Calculated properties

HSE06 run on YNiSb (F-43m), (100) surface, ending in Ni over YSb, from the bulk band edges finished: electron affinity = 3.38 eV
r²SCAN run on monoclinic strontium metaniobate, niobium–strontium anti-site defect pair, charge: 0 finished: energy to exchange two nearby atoms = 4.48 eV
HSE06 run on Ir1 O6 Sc2 (P42/mnm), (110) surface, top layer O, then 2 O, from the bulk band edges finished: electron affinity = 6.50 eV
HSE06 run on (LaxDy1−x)2O3 (x = 0.75) (Ia-3), random solid solution (remark: 4f levels left out) finished: computed band gap = 4.96 eV
r²SCAN run on Si4 Y5 (P21/c), (010) surface, top layer a half-occupied layer of Y, then 2 Si, Si, Si, Y, 3 Y, 3 Y, Y, Si, Si, 2 Si and 2 Y finished: outer atoms move out from slab middle (Y) = 0.05 Å
r²SCAN run on AgRuO4 (I41/a), (103) surface, ending in AgO over O finished: tensile surface stress averaged over directions = 0.3 N/m
r²SCAN run on Fe1 Ga5 (I4/mcm), (101) surface, top layer a half-occupied layer of Ga, then Ga finished: work function = 4.43 eV
HSE06 run on 2H-tungsten disulfide, O-on-S substitution complexed with a C-on-S substitution (O_S–C_S) (remark: C_S–O_S(0) has its parts in two layers) finished: binding energy (positive if they attract) (C_S(0) + O_S(0) → C_S–O_S(0)) = 0.00 eV